Simulation summary

Within r2SCAN, Bi1 Cd2 O6 Sb1 in R-3, no. 148 is found to have a calculated energy gap of 2.18 eV.

Bi1 F5 O1 Tl2 in I4mm, no. 107 was studied in LDA, where its effective mass of electrons equals 2.06 m0.

K1 Li1 Na1 Se4 V1 in I-4, no. 82 was studied in r2SCAN (remark: doubtful: two programs disagree under PBEsol), where its orientationally averaged effective hole mass (harmonic average) equals 0.951 m0.

Within HSE06, Br3 Hg1 I1 Ti2 in Cm, no. 8 (remark: doubtful: it includes the strain energy of another functional's geometry) is found to have a mixing energy relative to Ti<sub>2</sub>HgBr<sub>4</sub> and Ti<sub>2</sub>HgI<sub>4</sub> in the C2/m structure of 6.208 meV/atom.

ordered Mg<sub>0.2</sub>Cd<sub>0.8</sub>Te in R3m, no. 160 (under uniaxial strain of +0.75% in the [1-100] direction) was studied in SG4, where its average volume per atom equals 34.1 Å³ per atom.

Within r2SCAN, Y3Pt2Zn in P4/mmm is found to have an average volume per atom of 21.5 Å³ per atom.

ordered SnS<sub>0.25</sub>Se<sub>0.5</sub>Te<sub>0.25</sub> in R3m, no. 160 was studied in PET-OMAD-S (machine-learned potential) (remark: without LO-TO splitting), where its highest optical phonon frequency at Γ equals 190 cm-1.

Within HISS, MgNb2O6 in Amm2 is found to have a lowest optical phonon frequency at Γ (imaginary shown as negative) of 72.50 cm-1.